DFT results

Task: estimate the HSEsol result for a (0 1 0) slab of gallium(III) sulfide in Cm (slab thickness = 7.3 Å) (remark: doubtful: the cells may differ in a second way, such as a distortion that only some of them made, so their differences needn't come from the stated change).
Answer: calculated direct gap Eg,dir 3.535 eV
In the lab, bulk Ga2S3 (Cc) shows a band gap of 3.2 eV.

Q: What does r2SCAN give for a (110) film of Ir2Co2NiAl5 (about 8 Å thick ({101} on the underlying tetragonal axes), with Ag for the outermost Al)?
A: The magnetic moment per atom is 0.19 μ_B/atom.

Q: What does LDA give for CaCu6O8 in Fm-3m?
A: The density of states within about 0.4 eV of the Fermi energy is 0.493 states/eV per atom.

Task: estimate the PBEsol result for FrTlCl3 in Fm-3m.
Answer: lowest zone-center optical phonon frequency (negative if imaginary) -26.21 cm⁻¹

Q: What does PBEsol give for a (1 0 0) slab of YFeSi in P4/nmm (slab thickness = 6.0 Å)?
A: The average nearest-neighbor distance is 2.421 Å, the film thickness t from the outermost nuclear positions is 4.184 Å and the min. internuclear distance is 2.250 Å.

Task: estimate the vdW-DF2 result for zinc cyanamide in R-3m.
Answer: electron band mass 0.59 m_e

Q: What does BEEF-vdW give for a neutral Nb vacancy (site 1 of 2) in Nb2WMoSi8 in Cmm2 (36-atom cell, from the pure elements) (remark: doubtful: it includes the strain energy of another functional's geometry)?
A: The defect formation enthalpy ΔHf is 4.23 eV.

Task: estimate the r2SCAN+D3(BJ)-ATM result for a S(Se) (q = 0) center (site 1 of 2) in ordered CdS0.25Se0.75 in Amm2 (32 atoms/cell).
Answer: calculated widest band gap in the vicinity of the Fermi level 1.095 eV and calculated energy separation between the highest filled and lowest empty states 1.095 eV

Task: estimate the optB88-vdW result for the (100) surface of BaAgSeF in P4/nmm (8.6 Å film).
Answer: electron affinity χ 2.85 eV

Q: What does PBEsol give for a P(Ga) center in hexagonal YGaO3 in P63cm (substitution level 1/6) (remark: doubtful: it relaxed to a cell whose proportions differ from the given one's by over 8%)?
A: The substitutional energy is 2.21 eV.

Task: estimate the HSE06 result for a Ti(Bi) center in GeBi2Se4 in R-3m (substitution level 1/8) (remark: doubtful).
Answer: calculated widest band gap in the vicinity of the Fermi level 0.676 eV

Task: estimate the LDA result for a Mn(Al) center in double perovskite strontium aluminum tantalate in Fm-3m (substitution level 1/4) (remark: doubtful: it includes the strain energy of another functional's geometry).
Answer: substitutional energy 4.63 eV

Q: What does HSE06 give for BaY3Ru in Pmma?
A: The density of states within about 0.2 eV of the Fermi energy is 0.730 states/eV per atom.

Q: What does OFR2 give for a Va(Sc) (q = 0) center in SrSc2FeO6 in R-3 (pure-element reservoirs, 30-atom supercell) (remark: doubtful: it includes the strain energy of another functional's geometry)?
A: The defect formation enthalpy ΔHf is 6.89 eV.

Task: estimate the SevenNet-0 (machine-learned potential) result for SrCaCu2As2 in P-3m1.
Answer: lowest zone-center optical phonon frequency (negative if imaginary) 64.94 cm⁻¹

Task: estimate the HSEsol result for Fe2PtNiN in P4/mmm.
Answer: max. atomic spin moment ms 3.231 μB

Q: What does PBEsol give for a Va(O) (q = 0) center (site 3 of 4) in Sn6GeO8 in P63mc (pure-element reservoirs, 30-atom supercell)?
A: The defect formation enthalpy ΔHf is 3.56 eV.

Q: What does r2SCAN+D3(BJ) give for Al substituting for Sn in Hf2ZrSnSe8 in P3m1 (1 in 4) (remark: doubtful: the moment doesn't fit the electron count, so bands are partly filled on this k-mesh)?
A: The net μ_spin per cell is 0.764 μB and the max. atomic spin moment ms is 0.089 μB.

Q: What does r2SCAN give for Mg6Zn2S3O2SeTe2 in Pmm2?
A: The formation enthalpy is -1.35 eV atom⁻¹.

Q: What does HISS give for a (10-11) slab of BaMg2P2O8 in P-3 (slab thickness = 12.0 Å)?
A: The calculated direct gap Eg,dir is 6.845 eV.

Q: What does HSEsol give for the (11-20) surface of RbLiPbCl6 in P312 (13.2 Å film)?
A: The ionisation energy is 7.42 eV.

Q: What does HSE06 give for a (001) surface slab of NbGaF6 (slab thickness of about 13 Å, indexed in the ordered cell, F atoms nearest the surface replaced with Br)?
A: The calculated direct gap Eg,dir is 3.687 eV.

Task: estimate the PBEsol result for MgRh2Si in Cmcm.
Answer: density of states within about 0.2 eV of the Fermi energy 0.498 states/eV per atom, GH 72.22 GPa, Young's modulus (Voigt–Reuss–Hill average) 187.5 GPa, polycrystalline Poisson's ratio ν (Hill average) 0.298, polycrystalline longitudinal sound velocity 5.747 km/s and polycrystalline shear wave velocity 3.081 km/s

Q: What does HSE06 give for a (0 1 0) slab of Ag2Cr2SiS6 in C2/m (slab thickness = 10.2 Å) (remark: not the ground state)?
A: The calculated band gap is 1.66 eV.

Q: What does PBEsol give for a Va(Au) (q = 0) center (next to 6 Ag and 6 Au) in Au5Ag6Ga in C2/m (36 atoms/cell)?
A: The density of states within about 0.4 eV of the Fermi energy is 0.297 states/eV per atom.

Task: estimate the r2SCAN result for the (11-20) surface of NaAg2TlSe2 in P-3m1 (11.1 Å film).
Answer: calculated direct gap Eg,dir 0.864 eV

Task: estimate the r2SCAN+SOC result for an Al(Cu) (q = 0) center in Ru2PtCuAl2 in Cmmm (24 atoms/cell).
Answer: density of states within about 0.4 eV of the Fermi energy 0.642 states/eV per atom

Task: estimate the r2SCAN result for the (110) surface of Sc4AgCu in P4/mmm (6.9 Å film) (remark: doubtful).
Answer: magnetic moment per atom 0.21 μ_B/atom

Task: estimate the r2SCAN result for a (11-20) slab of MgLaPdAg in R3m (slab thickness = 4.6 Å).
Answer: surface formation energy 0.95 J/m²

Q: What does SevenNet-l3i5 (machine-learned potential) give for the (110) surface of rutile MgF2 in P42/mnm (16.4 Å film)?
A: The surface formation energy is 0.58 J/m².

Q: What does r2SCAN+rVV10 give for a Fe(Ru) center (next to 2 Al, 2 Rh, 4 Ru and 6 Ti) in Ti2Ru3RhAl2 in Pmm2 (substitution level 1/12) (remark: doubtful: it includes the strain energy of another functional's geometry)?
A: The substitutional energy is 1.31 eV.

Task: estimate the HSE06 result for a (1 0 1) slab of TiHg in P4/mmm (slab thickness = 14.4 Å) (remark: doubtful).
Answer: magnetic moment per atom 0.68 μ_B/atom